Calculated properties

PBEsol gives RbHg₂InTe₄ (I222) a cell volume per atom of 37.1 Å³ per atom.
MACE-MPA-0 (machine-learned potential) gives PtNi₆Cu (P4/mmm) a cell volume per atom of 11.7 Å³ per atom.
PET-OMat-S (machine-learned potential) gives CoNiAs (F-43m) a cell volume per atom of 13.2 Å³ per atom.
MACE-MPA-0 (machine-learned potential) predicts that ordered MgIn₀.₅Ga₀.₅ (F222) has a cell volume per atom of 22.0 Å³ per atom.